With r²SCAN molecular dynamics, we obtain for one impact of a neutral 5 eV F atom on bare Si(100), with buckled dimers (p(2×2)) (incident along the normal, on a line that passes 1.79 Å from Si at the top and 0.84 Å from Si 1.4 Å below the top, slab at 0 K, depths below the host's highest atom, negative above it) (remark: the total energy wasn't well conserved; one trajectory, not a mean) a kinetic energy carried by the projectile 39.1 fs into the trajectory of 4.80 eV, a kinetic energy carried by the projectile 48.7 fs into the trajectory of 3.72 eV, a kinetic energy carried by the projectile 71.9 fs into the trajectory of 1.87 eV, a kinetic energy carried by the projectile 105.4 fs into the trajectory of 1.00 eV, a kinetic energy carried by the projectile 171.1 fs into the trajectory of 0.36 eV and a kinetic energy carried by the projectile 243.1 fs into the trajectory of 0.22 eV. Calculations on the reaction O-H* + Ru(cymene)(chd) → O-Ru(cymene)(chd·H)* (Ru(cymene)(chd) = (1,3-cyclohexadiene)(p-cymene)ruthenium) on OH-terminated amorphous Al2O3 (7.2 OH nm⁻²) (surface cell area 1.11 nm², p = 10 Pa) with transition-state theory on HSE06-D3(BJ)//r²SCAN+rVV10 (remark: r2SCAN+rVV10 missed its lab check on sticking probabilities; a lower path may exist; crowded by its periodic images; includes a surface proton's move; one patch of a glass that a learned potential made; the saddle may be that of another motion; the slab has a lower form) yield an Ea(from adsorbed state, 250 °C) in the Arrhenius rate law of 1.11 eV, a lg(k/s⁻¹) for the reaction starting from the adsorbed state, 250 °C of 0.8 and a log10 of the forward rate per site in s⁻¹ at 250 °C, ignoring the reverse reaction of -1.1. Calculations on an O atom (bonded to 1 In and 2 Ga at 1.84 to 2.06 Å) in amorphous mixed oxide of indium, gallium and zinc in the atomic proportions 3:1:1 (quenched sample no. 4, free of defects) with DFT (r2SCAN) (remark: such values missed their lab check; a learned potential made the glass) yield a ¹⁷O QCC (C_Q) of 6.07 MHz and a η (EFG) of 0.44. Calculations on H abstraction from Ru(acac)3* by the Ru(10-11) surface to form Ru(CH3C(O)CHC(CH2)O)(acac)2* and H* (acac: acetylacetonate) with harmonic transition-state theory on RPBE//rev-vdW-DF2 (remark: close to its periodic image, so may depend on the cell's size; the barrier may be far too high, as the path may not begin at the reactant's lowest pose) yield a log10 of the rate constant of the forward reaction in s⁻¹ at 200 °C of 10.2, a log10 of the rate constant of the forward reaction in s⁻¹ at 300 °C of 10.7, a log10 of the rate constant of the forward reaction in s⁻¹ at 400 °C of 11.1 and a 300 °C reverse rate constant per site at unit coverages, log10(k/s⁻¹) of 4.8. With RPBE on r²SCAN geometries, we obtain for the midway position of the rigid shift by 1/6[11-2] across (111) in a random face-centred cubic Al0.833Ag0.167 alloy (unsegregated) (remark: not checked against measurements) a GSF energy of 144 mJ/m². In the lab, AlN (P63mc) shows a thermal conductivity of 180 W/(m K) (wurtzite, ceramic). Calculations on wurtzite AlN (space group P63mc) with PBEsol (partly with r²SCAN force constants) + Boltzmann transport (3- and 4-phonon and isotope scattering) (remark: only informally compared with measurements) yield a lattice thermal conductivity perpendicular to the c axis at 300 K of 321 W m-1 K-1 and a phonon thermal conductivity parallel to the c-axis at T = 300 K of 297 W m-1 K-1. With ωB97M-V//ωB97X-D3(BJ), we obtain for gaseous IrMeCl2⁺ (cation of: dichloro(methyl)iridium) (remark: a ground state's spin is unsure) a spin degeneracy of the electronic ground state of 4. With DD-PBE0, we obtain for H interstitial in amorphous InGaZnO4 (cooling rate 270 K/ps) (168-atom supercell, sample 8, EF at the CBM, referenced to ½H2) (remark: a learned potential made the glass; not checked against measurements) an E_f at the most stable site (q = +1) of -0.52 eV and a formation energy at the energetically preferred site for net charge -1, taking only the hydride form for the -1 state of 0.32 eV. With PBEsol (partly with r²SCAN force constants) + T-matrix and Boltzmann transport, we obtain for S on C's site in 4H-SiC (space group P63mc) (4H polytype, hexagonal (h) C site, neutral, 1e20 defects/cm³, averaged over directions) (remark: the same calculation in r2SCAN missed its lab check; from a small supercell, whose images affect the defect strongly) a κph at T = 200 K of 390 W m-1 K-1, a κph at T = 400 K of 155 W m-1 K-1 and a κph at T = 600 K of 103 W m-1 K-1. Calculations on antipolar HfO2, orthorhombic, SG 61 (Pbca) (epitaxial constraint: polar phase (101), biaxial strain +1%, orientation chosen by lowest energy for this phase) with DFT (PBEsol) (remark: not checked against measurements) yield an energy above the polar Pca2_1 film of -13.3 meV per formula unit. With ωB97M-V//r²SCAN+rVV10, we obtain for the reaction Hf(py)* + 4 F* → Hf vacancy + HfF4(py)(g) (py = pyridine) at a top Hf atom (originally bonded to 6 F) on amorphous HfF4 (1.39 nm² cell) (remark: not checked against measurements; one site of one small amorphous model) a desorption energy of the volatile etch product of 3.71 eV. Calculations on gaseous SbO2F (name: fluorodioxoantimony) with ωB97M-V//ωB97X-D3(BJ) yield an O 2p character of the excess-electron orbital in the relaxed anion of 68 %, a Sb 5s character of the excess-electron orbital in the relaxed anion of 14 %, a Sb 5p character of the excess-electron orbital in the relaxed anion of 10 %, a contribution from outside the free atoms' occupied shells to the extra electron's orbital in the optimised anion of 4 % and an excess-electron orbital RMS radius (optimised anion) of 1.7 Å. With DFT (r2SCAN), we obtain for the N_O defect in a-In-Ga-Zn-O with a cation ratio of In:Ga:Zn = 2:1:3 (average over sites) (remark: a learned potential made the glass; not checked against measurements, and a related check on crystals missed; a single hole may be bound too weakly) a (0/+) donor level below the conduction band of 0.53 eV, a (-/0) acceptor level below the conduction band of 0.27 eV, a (0/+) donor level above the valence band of 0.55 eV and a (-/0) acceptor level above the valence band of 0.81 eV. Calculations on Hf_ad on free-standing ML 2H-WSe2 with r²SCAN+rVV10 (remark: such values missed their lab check) yield a (+/2+) double donor level above the valence band of -0.61 eV, a (+/2+) double donor level below the conduction band of 2.32 eV and an ε(+2/+1) vs. vacuum of -5.96 eV. With ωB97M-V/SMD//B3LYP-D4 with no outer waters, we obtain for the aqueous conversion of [Sc(C2H5NO2)(OH)(H2O)4]²⁺ (pentagonal bipyramidal, singlet, ligand bound by 2 carboxyl O, protonated at amine N) to [Sc(C2H4NO2)(H2O)5]²⁺ (capped trigonal prismatic, singlet, ligand bound by 1 amine N and 1 carboxyl O) (balanced by liquid water; ligand, in any protonation state: glycinate) (remark: not checked against measurements) a ΔG° at 25 °C of 6.6 kJ mol⁻¹. With optB88-vdW//rev-vdW-DF2, we obtain for adsorbed SiCl2 on Si/Ti-terminated Ti5Si3(0001) (remark: the same calculation in rev-vdW-DF2 missed its lab check; the program warned about an electronic state; some starts fell apart, so it may be short-lived) an adsorption energy ΔE_ads (exothermic negative) of -3.53 eV and an E_f [HCl(g)/SiH4(g)/H2(g) reference] of -3.78 eV. With rev-vdW-DF2, we obtain for AlHCl adsorbed on the Al-terminated Al3Ti(110) surface (remark: this method missed its lab check) a reaction energy for formation from Al(s) and HCl(g) of -1.88 eV. Calculations on the gas-phase reaction Pt(CH2CHCH2)2 → Pt(CH2CHCH2) + CH2CHCH2 with rev-vdW-DF2//PBE0-D3(BJ) (remark: not checked against measurements) yield a ΔH_rxn at 298 K of 374.4 kJ mol⁻¹. Calculations on a pair of neutral P and Rb atoms in vacuum (lowest-energy state found, zero impact parameter, as a function of c.m. collision energy) with scalar-relativistic LDA (remark: not checked against measurements) yield a distance of closest approach at 1 eV of 2.039 Å, a distance of closest approach at 3 eV of 1.838 Å, a distance of closest approach at 10 eV of 1.574 Å, a distance of closest approach at 30 eV of 1.321 Å, a distance of closest approach at 100 eV of 1.034 Å and a distance of closest approach at 300 eV of 0.756 Å. Calculations on MoI adsorbed on Mo(110) precovered with 6.2 O per nm² (1.12 nm² cell) with RPBE//rev-vdW-DF2 (remark: the same calculation in rev-vdW-DF2 missed its lab check on clean surfaces) yield an energy of formation from Mo(s), HI(g) and H2(g) of 0.40 eV. With r²SCAN with semicore states, we obtain for an O atom (bonded to 1 In, 1 Ga and 1 Zn at 1.86 to 2.14 Å) in amorphous mixed oxide of indium, gallium and zinc in the atomic proportions 2:2:1 (quenched sample no. 2, free of defects) (remark: such values missed their lab check; a learned potential made the glass) a ¹⁷O QCC (C_Q) of 4.63 MHz. With B2GP-PLYP-D3(BJ)//ωB97X-D3(BJ), we obtain for the reaction Ru(CO)3(py)(g) + e⁻ → Ru(CO)3⁻(g) + C5H5N(g) (py: pyridine) (remark: not checked against measurements) a thermochemical reaction threshold ΔE(0 K) of -0.16 eV. Calculations on gaseous WCp(CO) (name: carbonyl(cyclopentadienyl)tungsten) with ωB97M-V without VV10//ωB97X-D3(BJ) (remark: not checked against measurements; a ground state's spin is unsure) yield an electronic contribution to the mean static polarizability of 16.7 Å³. Calculations on B11 AgZr (geometry optimized at the r²SCAN level) with hybrid DFT (HSE06) yield a ρ₀λ product along a (constant mean free path approximation) of 12.5 ×10⁻¹⁶ Ω m², a c-axis ρ₀λ figure of merit in the constant-mean-free-path approximation of 18.2 ×10⁻¹⁶ Ω m² and a ρλ product (constant mean free path, from the direction-averaged conductivity) of 13.9 ×10⁻¹⁶ Ω m². Calculations on *WO2I2 → *WOI2 + *O on t-WSi2(112) (tetragonal phase, Si-terminated) with harmonic transition-state theory on optB88-vdW//rev-vdW-DF2 (remark: the same calculation in rev-vdW-DF2 missed its lab check on barriers; the surface itself rearranges; an earlier saddle may be higher; no saddle was found on the path) yield a log10 of the rate constant of the forward reaction in s⁻¹ at 200 °C of 8.6, a log10 of the rate constant of the forward reaction in s⁻¹ at 300 °C of 9.5, a log10 of the rate constant of the forward reaction in s⁻¹ at 400 °C of 10.1, a 300 °C reverse rate constant per site at unit coverages, log10(k/s⁻¹) of 8.1 and a log10 of the probability of reaction per surface impingement from the gas at 300 °C of 0.0. With HSE06-D3(BJ)//r²SCAN+rVV10 with a ωB97M-V cluster correction, we obtain for the etch step (*Si)2GeCl2 → the surface without it + GeCl2(g) (GeCl2 leaving; once the site has reacted with 1 Cl2) on (100)-(2×1) Si0.5Ge0.5 with one Cl on each dimer atom (Ge site, starting bonds (Å): Cl 2.14, Cl 2.24, Si 2.37, Si 2.46, cell 1.22 nm²) (remark: r2SCAN+rVV10 missed its lab check on desorption; includes the strain of a crowded layer; one random arrangement of the alloy) an E_rxn to the isolated products of 1.23 eV and a desorption energy of the product molecule of 0.38 eV. Calculations on initially bare bixbyite In2O3(111), after replacing 5.1 O per nm² by S (lateral cell area of 1.78 nm²) with RPBE//r²SCAN+rVV10 yield a vacuum level shift relative to the unmodified surface, referenced to the electrostatic potential deep in the slab of 0.78 eV. Calculations on gaseous WI5⁻ (triplet, anion of: tungsten pentaiodide) with ωB97X-D3(BJ) yield a zero-point vibrational energy of 0.089 eV, a lowest harmonic vibrational wavenumber of 33 cm^-1 and a harmonic wavenumber of the highest-frequency mode of 237 cm^-1. With ωB97X-D3(BJ), we obtain for an intermediate of the gas-phase ligand exchange MoO2Cl2 + Al(N(CH3)2)3 → MoO2(N(CH3)2)Cl + Al(N(CH3)2)2Cl (singlet state, old and new bonds both present) a S − S(separated reactants) at 298 K and 1 bar of -188.0 J/(mol K) and a net charge of the first reactant fragment from Hirshfeld population analysis of -0.07 e. Calculations on the reaction Si-O + NH3 → Si-NH2 + H-O of one molecule with one Si-O bond in MgSiO3 in the amorphous state (at one 1.61 Å bond picked as typical, with the attacked Si bonded to 4 O, and the leaving O to 1 Si and 3 Mg at angles of 82°, 99° and 113° to the bond, with the molecule beside it, before it reacts) with r²SCAN+rVV10 (remark: a learned potential made the glass; other bonds change too) yield a Bader charge on Si at the site of attack of 3.22 e, a net Bader charge on the departing O of -1.62 e, a q_Bader(N of the molecule) of -1.31 e and an AIM charge on the hydrogen atom being transferred of 0.43 e. With HSE06 on r²SCAN geometries, we obtain for an O atom (bonded to 3 Ga at 1.83 to 1.93 Å) in Ga2O3 in the amorphous state (quenched sample no. 4, free of defects) (remark: such values missed their lab check; a learned potential made the glass) a ¹⁷O QCC (C_Q) of 5.03 MHz. With ωB97X-D3(BJ), we obtain for gaseous NiHCl⁺ (doublet, rearranged, cation of: chlorohydridonickel) a mode 1 harmonic frequency (3 modes sorted low to high) of 219 cm^-1, a mode 2 harmonic frequency (3 modes sorted low to high) of 552 cm^-1 and a mode 3 harmonic frequency (3 modes sorted low to high) of 2921 cm^-1.